PBE0@PBE run on corundum-type In2O3 (R-3c), (0001) surface, 7.4 Å film finished: electron affinity = 4.6 eV [lab value: In2O3 (Ia-3): electron affinity = 4.5 eV]
HSE03 run on trigonal MoSSe (No. 164), 2D slab, 3-layer stack finished: computed smallest direct gap = 2.011 eV
PBE+D3(BJ) run on orthorhombic TaIrS4 (No. 31), 2D slab, 1-layer slab finished: electron affinity = 5.3 eV
WC run on orthorhombic LiSiNO (100) surface (No. 29), 5.2 Å thick film finished: electron affinity = 2.4 eV
DFT-PBE run on PdPt, (101) slab, parent-cubic {111} orientation, thickness of about 11 Å, with replacement of the outermost palladium by gold finished: mean distance to the nearest neighbour = 2.756 Å, height between the outermost atoms = 9.578 Å, distance from a replaced site to the nearest atom of the rest of the film = 2.793 Å
DFT-PBE run on monoclinic SiC (No. 8), N on the C site (next to 2 C and 2 Si), sublattice concentration 1/15 finished: density of states within about 0.4 eV of the Fermi level = 0.148 states/eV per atom
DFT (LDA) run on rock-salt BaTe (No. 225) finished: mean electron mass = 0.33 electron masses
DFT-PBE run on Ti2SeS (Imm2), neutral S vacancy, 32-atom cell finished: density of states within about 0.4 eV of the Fermi level = 0.514 states/eV per atom